Simulation summary

Calculations on a Li-for-Ga substitution paired with a Fe-for-Ga substitution in GaN (gallium mononitride) (charge -2, spin 5/2, about Cs symmetry, nucleus: Ga with 4 N at 1.88 to 1.98 Å, 3.15 Å from the atom with the most spin, mean of 2 alike) with HSE (remark: the isotropic part lacks core polarization) yield a smallest-magnitude principal value of the ⁶⁹Ga hyperfine tensor of 4.71 MHz, an intermediate-magnitude principal value of the ⁶⁹Ga hyperfine tensor of 5.38 MHz and a ⁶⁹Ga principal hyperfine coupling constant (largest in magnitude) of 7.56 MHz.